DFT results

Compound, Space group, System, Theory, Density of states within about 0.2 eV of the Fermi level [states/eV per atom], Mean Fermi velocity [10⁵ m/s]
VNbCN, R3m, "-2.4% biaxial strain in the (0001) plane, other dimensions held", PBE+D2, 0.412, 4.812